Computed values

crystal & symmetry & method & result \\
\hline
C₁₂H₃₆Cl₂P₄W & No. 121 & r2SCAN+rVV10 & quadrupole coupling size (Cl) 21.6 MHz; highest NQR line (Cl) 10.8 MHz \\
CsKPbF6 & P312 & DFT-r2SCAN & quadrupole coupling size (K) 3.07 MHz; highest NQR line (K) 1.53 MHz; field gradient Vzz (Pb) 5.25 ×10²¹ V/m²; field gradient's asymmetry (Pb) 0.00; field gradient Vzz (F) 13.2 ×10²¹ V/m²; field gradient's asymmetry (F) 0.04 \\